wurtzite BP (P63mc), +3% uniaxial strain along [11-20] by DFT-PBEsol → computed band gap 0.5 eV [observed: unstrained BP (zinc blende, F-43m): band gap 2.0 eV]
ScIn2Ga2N5 (scandium indium gallium nitride) (Imm2, #44) by hybrid DFT (HSE06) → effective mass of electrons 0.19 m_e
zinc-blende ZnSe (F-43m), +1% biaxial strain in the (110) plane by DFT (r2SCAN) → computed Eg^dir 1.751 eV [observed: unstrained ZnSe (sphalerite, F-43m): band gap 2.58 eV (at Γ)]
Pt2SeS (Fmmm, #69), -2.25% uniaxial strain along [100] by OFR2 → volume 20 Å³ per atom
intermetallic Mn3Fe5 (R32, #155) by SevenNet-l3i5 (machine-learned potential) (remark: doubtful: it relaxed to a cell whose proportions differ from the given one's by over 8%) → arithmetic mean of the Voigt and Reuss shear moduli 79.58 GPa, Young's modulus (Voigt–Reuss–Hill average) 201.8 GPa, highest Γ-point phonon frequency of the simulation cell 296.7 cm^-1, mixing energy relative to Mn and Fe in the Pm-3n structure 32.75 meV/atom, Poisson's ratio (Voigt–Reuss–Hill average) 0.268, longitudinal wave velocity of the polycrystalline aggregate 5.561 km s⁻¹
YAu2Zn3 (P6/mmm) by DFT (r2SCAN) → 300 K lattice-scattering resistivity in the basal plane 51.92 uOhm cm, c-axis resistivity due to electron-phonon scattering at 300 K 18.58 uOhm cm, electron-phonon interaction constant lambda 0.908, electron mean free path at 300 K 6.413 nm
ZrSeTe (F-43m) by PET-OMAD-S (machine-learned potential) (remark: without LO-TO splitting) → highest-frequency Γ mode without LO–TO splitting 230 cm^-1
InSi5 (indium silicide) (P4/mmm, #123), on the lattice of InAl5 by DFT (r2SCAN) → density of electronic states g(E) within roughly 0.2 eV on either side of the Fermi level 0.431 states/eV per atom, directionally averaged bare plasma frequency 11.31 eV, ħω_p,ab 12.83 eV, Drude plasma frequency for light polarized along c 7.391 eV, ρ0λ averaged over transport directions 5.786 10⁻¹⁶ Ω m², in-plane ρ0 × λ (⊥ c) 4.658 10⁻¹⁶ Ω m²
Mo2NiSi2 (molybdenum nickel silicide) (P4/mbm, #127) by PET-OMat-S (machine-learned potential) → lowest ω_opt(Γ) (< 0 if imaginary) 118.9 cm^-1
ZrBr4 (zirconium(IV) bromide) (P2/c, #13) by DFT (LDA) (remark: doubtful: it includes the strain energy of another functional's geometry) → enthalpy of formation -1.7 eV/atom [observed: ZrBr4 (cubic, Pa-3): formation enthalpy -760.7 kJ/mol (298 K)]
cuprite (red copper oxide) by DFT-PBEsol → lowest ω_opt(Γ) (< 0 if imaginary) 67.87 cm^-1
HfZr4S3Se7 (P3m1, #156) by PET-OMat-S+D3(BJ) (machine-learned potential) → bulk modulus B0 41 GPa
intermetallic MgZrRu4 (F-43m, #216), +3% biaxial strain in the (001) plane by r²SCAN+D3(BJ)-ATM → volume 16 Å³ per atom
PbZn3SSe3 (Cm, #8), on the lattice of HgZn3SSe3 by r²SCAN50+SOC → computed band gap 3.1 eV
WReSSe3 (Pmn21) by DFT (LDA) → density of electronic states g(E) within roughly 0.4 eV on either side of the Fermi level 0.377 states/eV per atom
Cs2Li2TiTe4 (cesium lithium titanium telluride) (C222, #21) by DFT-PBEsol → effective mass of electrons 1.67 m_e